## In₇Mg₂Ba₃ (No. 12), neutral vacant Mg site, 36-atom supercell
r2SCAN results
mean radial displacement of the defect's first coordination shell (positive outward): -0.128 Å
largest atomic shift in the host crystal: 0.160 Å

## InLiRb₂F₆ (No. 225)
DD-r2SCANH results
computed largest gap near EF: 11.31 eV
computed E_LUMO − E_HOMO: 11.31 eV

## ordered Ba₀.₂Ca₀.₈Se (No. 12)
r2SCAN+SOC results
remark: doubtful: it includes the strain energy of another functional's geometry
ΔEf: -2.30 eV atom⁻¹

## AlPt₂Mg(110) surface (No. 123), t_film = 10.2 Å
HSE12s+SOC results
computed bandgap energy: 0.00 eV